## intermetallic CoPt2Ni [Pmmm, no. 47], -1.5% equibiaxial strain in (100)
revPBE results
N(E) within ~0.2 eV of EF: 1.127 states/eV per atom
Fermi velocity averaged over the Fermi surface: 3.241 10⁵ m/s
spin polarization P close to the Fermi level: -52.89 %
largest local spin magnetic moment μ_spin: 1.901 Bohr magnetons

## ordered W0.5Mo0.5O3 [P21/m, no. 11], +2.25% equibiaxial strain in (001)
HSE06@PBE results
calculated minimum vertical band gap: 3.998 eV

## intermetallic Fe6CoPt [P4/mmm, no. 123]
DFT (PBEsol) results
magnetic moment: 2.26 μ_B/atom

## CaIr2As2 (calcium iridium arsenide) [I4/mmm, no. 139]
PET-OMat-S (machine-learned potential) results
minimum optical phonon frequency ω_min at the Γ point (imaginary modes negative): 88.75 cm^-1